{"formula": "tetragonal Zn3LiPd2Y6", "sg": "I4mm", "xc": "PBEsol", "bulk elastic modulus [GPa]": 68}
{"formula": "orthorhombic ZrRb2ClI2Br3", "sg": "Fmm2", "xc": "PBEsol", "directionally averaged hole effective mass (harmonic mean) [m_e]": 0.808, "ω_max(Γ) of the simulation cell [1/cm]": 306.4}
{"formula": "tetragonal ZrTe", "sg": "P4/nmm", "case": "-2.4% biaxial strain in the (001) plane", "xc": "LDA", "lowest zone-centre optic mode frequency (negative when imaginary) [1/cm]": 78.59}
{"formula": "CrB-type NbB", "xc": "OFR2", "density of states N(E) averaged over approximately E_F ± 0.2 eV [states/eV per atom]": 0.233, "average band velocity magnitude at E_F [10⁵ m/s]": 5.988}
{"formula": "tetragonal CdMgTe2", "sg": "P-4m2", "case": "+3% biaxial strain in the (001) plane", "xc": "LDA", "mean atomic volume [Å3/atom]": 32.9}
{"formula": "orthorhombic AlMn3V2", "sg": "Cmmm", "xc": "PET-OMat-S (machine-learned potential)", "polycrystalline shear modulus in the Voigt-Reuss-Hill approximation [GPa]": 96.91, "aggregate Young's modulus Y (VRH) [GPa]": 235.8, "VRH Poisson's ratio": 0.216, "longitudinal wave velocity of the polycrystalline aggregate [km/s]": 6.354, "speed of sound (shear waves, polycrystal) [km/s]": 3.822, "Debye temperature (elastic) [K]": 545.9}
{"formula": "GaTaO4", "sg": "Cmmm", "case": "+1% uniaxial strain along [010]", "xc": "DD-RSH-CAM", "theoretical smallest valence-to-conduction band gap at the same k-point [eV]": 4.609}
{"formula": "hexagonal SrHOBr", "sg": "P63mc", "xc": "PBEsol", "mean atomic volume [Å3/atom]": 19.5}
{"formula": "KRbMg2Bi2", "sg": "P4mm", "xc": "PBEsol", "mean atomic volume [Å3/atom]": 34.1}
{"formula": "orthorhombic AlGa3N2Sb2", "sg": "Cmm2", "xc": "HSE06", "density of states N(E) averaged over approximately E_F ± 0.4 eV [states/eV per atom]": 0.197}
{"formula": "tetragonal CuLa2Sr", "sg": "P4mm", "xc": "r²SCAN", "formation enthalpy [eV/atom]": 0.02}
{"formula": "orthorhombic CdZn2Se3", "sg": "I212121", "xc": "optPBE-vdW", "mean atomic volume [Å3/atom]": 23.3}